Simulation summary

Calculations on AgPtLa2Ge2 (P-6m2, #187) with DFT (PBEsol) yield a formation energy of -0.86 eV/atom.

Calculations on GaBPAs (R3m, #160) with r2SCAN meta-GGA yield a formation energy of -0.20 eV/atom.

Calculations on GeSi3C (R3m, #160) with rev-vdW-DF2 yield a formation energy of 0.36 eV/atom.

Calculations on Ge2SSe (R-3m, #166) with DFT (PBEsol) yield a formation energy of -0.26 eV/atom.

With r2SCAN meta-GGA, we obtain for MoNbTa2C2 (P3m1, #156) a formation energy of -0.56 eV/atom.

Calculations on NiPdGeSi (Pm, #6) with DFT (PBEsol) yield a formation energy of -0.50 eV/atom.

With PBE+U, we obtain for FeLiF4 (P2_1/c, #14) a formation energy of -2.85 eV/atom.

Calculations on Mg4Hg2Se5Te (P3m1, #156) with DFT-LDA (remark: doubtful: it includes the strain energy of another functional's geometry) yield a formation energy of -0.85 eV/atom.

With DFT-LDA, we obtain for MoWTe4 (Cm, #8) (remark: doubtful: it includes the strain energy of another functional's geometry) a formation energy of -0.17 eV/atom.

With PBE+U, we obtain for Mn2Tl2KF7 (I4/mmm, #139) a formation energy of -2.68 eV/atom.

Calculations on Mg2Zn3O5 (I-4m2) with MACE-MPA-0 (machine-learned potential) yield a formation energy of -2.04 eV/atom.

Calculations on Li2BaS2 (P-3m1, #164) with r2SCAN+D3(BJ) yield a formation energy of -1.89 eV/atom.